titanium sulfide Ti3S in R-3c by PBEsol+U -> atomic volume 17.6 Å3/atom
Mg3BN3 in P4/mmm, (001) in-plane biaxial strain of -3%, no out-of-plane cell relaxation by DFT-LDA -> calculated Eg^dir 0.587 eV
CsKCd2SPo2 in Cm, biaxial ε∥ = +3.6%, (001) plane by r2SCAN+rVV10 -> ΔE vs. the undeformed cell 9.155 meV/atom, mean in-plane stress σ∥ (positive = tensile) 1.074 GPa
zirconium selenide ZrSe in P63/mmc by r²SCAN -> DOS within ~0.2 eV of EF 0.378 states/eV per atom, isotropically averaged Drude plasma energy 3.308 eV, Drude ħω_p (ab-plane component) 3.265 eV, ħω_p,c 3.391 eV, direction-averaged ρλ 24.82 10⁻¹⁶ Ω m², product of resistivity and electron mean free path in the ab plane 25.71 10⁻¹⁶ Ω m²